crystal, symmetry, system, theory, remark, result
rutile O₂Ti, -, "point defect Ru_{Ti}, charge -1, spin 1/2, about D2h symmetry, nucleus: Ru with 6 O at 2.00 to 2.05 Å, part of the defect and with the most spin", DD-PBE0 on HSE06 geometries, not checked against measurements, quadrupole coupling eQVzz/h of ¹⁰¹Ru -132 MHz
hydroxylated α-cristobalite SiO₂(101) with 4.9 single silanols per nm², -, "reaction O-SbCl2* + Se(SiMe3)2 → O-SbCl(Se(SiMe3))* + SiMe3Cl (ligand swap with a co-reactant; following O-H* + SbCl3 → O-SbCl2* + HCl; the grafted Sb is bonded to one O of the surface), cell cross-section 1.63 nm² parallel to the surface", rev-vdW-DF2//r²SCAN+rVV10, not checked against measurements; a higher saddle may lie on the way, "activation barrier (from the adsorbed state) 1.11 eV; transition-state energy (relative to the separated reactants) 0.15 eV; reverse barrier (from the adsorbed products) 0.92 eV; overall barrier (largest rise from any state to a later one, desorption included) 1.11 eV"
Al(C₂H₅)₃ adsorbed on the Al/Ru termination of RuAl(110), -, -, optB88-vdW//rev-vdW-DF2, the same calculation in rev-vdW-DF2 missed its lab check, "adsorption energy (negative if bound) -2.31 eV; formation energy (against Al(s), CH4(g) and H2(g)) 1.89 eV"
cubic diamond (C), -, "point defect Na_{C}, charge -2, spin 1/2, about C3v symmetry, nucleus: C with 4 C at 1.52 to 1.54 Å, 3.63 Å from the atom with the most spin, mean of 3 alike", DD-PBE0 on HSE06 geometries, -, isotropic ¹³C hyperfine coupling a 10.8 MHz; axial ¹³C hyperfine coupling b (A∥ = a + 2b) 1.71 MHz; net spin on the atom (in its Voronoi cell) 0.012 electrons
β-Si3N4(0001) with 6.0 NH2 and 6.0 NH per nm², -, "C atom (in a molecule with no bond to the surface; bonded to 2 C and 2 Co) of intact adsorbed dicobalt hexacarbonyl tert-butylacetylene, coverage 0.67 per nm²", PBEsol ΔSCF on r²SCAN+rVV10 geometries, "not checked against measurements; less sure, as electrons probably drifted into a level that the hole pulls down", core-level C 1s binding-energy shift (relative to C bonded to 2 C and 2 Co in gaseous CCTBA) -1.02 eV
"*CH₃OH → *CH₃O + *H on CO*-precovered Ir(111), 3.9 CO* nm⁻²", -, 1.03 nm² of surface per periodic cell, r²SCAN+rVV10//rev-vdW-DF2, not checked against measurements, reaction energy (each species adsorbed separately) 0.26 eV
CH3 adsorbed on Mo(110) precovered with 4.5 N(CH3)2 per nm², -, 1.12 nm² cell, rev-vdW-DF2, "the layer rearranges into a higher form than its reference, and a lower one may exist", net Bader charge on the adsorbate -0.53 e; work function change on adsorption -0.04 eV; highest harmonic wavenumber of the adsorbate 2969 cm-1
Ni3Si, Pm-3m, "dissolved Cd, rich limits set by the pure elements or spontaneous vacancies, ignoring other compounds", RPBE on r²SCAN geometries, the same calculation in r2SCAN missed its lab check; this route is in doubt, "equilibrium activation energy of diffusion by Ni vacancies, from its most stable site (Ni-rich) 3.22 eV; equilibrium activation energy of diffusion by Ni vacancies, from its most stable site (Si-rich) 1.53 eV"
an antiparallel bilayer of H-WTe2 in AbA AcA stacking, -, "sites lettered from the bottom, anions in capitals", rev-vdW-DF2, not checked against measurements; sensitive to the choice of valence shells, energy relative to AbA BaB stacking 101.59 meV per unit cell; interlayer spacing between the facing atomic planes 4.140 Å
gaseous Si2H5(NiPr2), -, name: (diisopropylamino)disilane, binary-encounter-Bethe (BEB) theory on G0W0 levels//ωB97X-D3(BJ), not checked against measurements, total electron-impact ionization cross section at 70 eV 28.8 Å²; total electron-impact ionization cross section at 100 eV 27.6 Å²; total electron-impact ionization cross section at 200 eV 21.3 Å²; total electron-impact ionization cross section at 500 eV 12.2 Å²; total electron-impact ionization cross section at 1000 eV 7.33 Å²
atomic Mo on Si-terminated Mo₃Si(110) with 17.7 Si per nm² preadsorbed, -, 1.35 nm² of surface per periodic cell, rev-vdW-DF2, this method missed its lab check on clean surfaces; the surface itself rearranges; an adsorbed state may be short-lived; the search may have missed a lower arrangement of the layer, formation energy (against Mo(s)) 0.54 eV; change in adsorption energy from the clean surface (positive if weaker) -0.65 eV
"OH-terminated α-Al₂O₃(0001) with terminal and bridging OH densities of 5.1 and 5.1 nm⁻², respectively", -, "C atom (in C3H9Si; bonded to 3 H and Si; one of 3 alike) of reacted SiMe3Cl (split into C3H9Si (on O) and Cl (on Al)), at a coverage of 0.73/nm²", HSE06 ΔSCF on r²SCAN+rVV10 geometries, "its lab check passed, but had no case like this; other products may be lower", "core-level C 1s binding energy (from the vacuum level of the adsorbate-free surface, calibrated to one measured line) 290.52 eV"
zircon (O₄SiZr), -, "point defect V_{O}, total magnetic moment 0 μB for q = 0 and 1 μB for q = -1", HSE06, such values missed their lab check, "relaxation energy (charge 0, from the geometry of charge -1) 0.84 eV; Huang Rhys factor (charge 0, from the geometry of charge -1) 16; effective phonon energy (charge 0, along the 0/-1 configuration coordinate) 41 meV; effective phonon energy (charge -1, along the 0/-1 configuration coordinate) 38 meV; emission width at 0 K (hole capture at charge -1) 0.53 eV"
germanium dangling bond with three silicon neighbors near the interface between SiO₂ and relaxed Si₀.₇₅Ge₀.₂₅(001), -, "0.5 Å into the Si0.75Ge0.25 from interface 2, total charge 0, reaction: Ge• + HF → Ge-F + H", HSE06 + transition-state theory with a kT/h prefactor, "one path at one site in one model; the released atom ends up bonded, not free; the products have a lower arrangement; not checked against measurements", log10 of the zero-point-corrected reverse rate per second (at 125 °C) -2.6; log10 of the zero-point-corrected reverse rate per second (at 400 °C) 4.0
Al₃Pd₂, P3̄m1, Strukturbericht D513, r2SCAN, -, Bader charge of Al (on the site beside 5 Pd and 6 Al) 1.72 e; Bader charge of Pd (on the site beside 8 Al and 3 Pd) -2.61 e; Bader charge of Al (on the site beside 6 Pd and 6 Al) 1.78 e
wurtzite ZnO, P63mc, "Cu on Zn's site, charge +1, 2 unpaired electrons, no free-carrier scattering, 1e20 defects/cm³", PBEsol (partly with r²SCAN force constants) + T-matrix and Boltzmann transport, "the same calculation in r2SCAN missed its lab check on dopants that give free carriers; the defect's scattering is probably a little low; leaves out scattering by the defect's spin or reorientation; the change in the bonds probably reaches beyond the atoms calculated; from a small supercell, whose images affect the defect strongly; sensitive to a small gap between the defect's levels", mean phonon-defect scattering rate from the force-constant change alone (1.5 THz) 5.1 ns⁻¹; mean phonon-defect scattering rate from the force-constant change alone (2 THz) 23 ns⁻¹; mean phonon-defect scattering rate from the force-constant change alone (3 THz) 28 ns⁻¹; mean phonon-defect scattering rate from the force-constant change alone (4 THz) 22 ns⁻¹